Within r2SCAN+rVV10, C18H9F4N3O4 [P-1] is found to have an average Bader volume of C of 9.3 Å3, an average Bader volume of H of 6.3 Å3, an average Bader volume of O of 16.0 Å3, an average Bader volume of N of 14.4 Å3 and an average Bader volume of F of 14.3 Å3.